First-principles data

At the Tersoff (force field) level, Ge5Si3 (P3m1) shows a volume of 21.6 Å³ per atom.

According to DFT (PBE), Sn5S2SeTe2 (I4mm) (at 4.5 GPa) has a theoretical band gap of 0.00 eV.

At the HSEsol level, BaSrTi2O6 (R3m) ((0001) plane strained biaxially by +1%) shows a theoretical band gap of 3.57 eV. Experiment gives Ba0.5Sr0.5TiO3 (alloy, Pm-3m) an optical gap of 3.2 eV (film, spin-coated at 8000 rpm on Si, annealed at 850 C, Tauc plot from reflectance).

At the PET-MAD-S 1.6+D3(BJ) (machine-learned potential) level, K2NaInAs2 (Ibam) shows a lowest optical phonon at the zone centre (negative if imaginary) of 70.37 cm⁻¹.